[HSEsol] Rb4LiSn8TeBr3Cl16 (space group P1): calculated band gap = 3.00 eV
[r2SCAN0] CsYO2 (space group P63/mmc): E_form = -2.90 eV atom⁻¹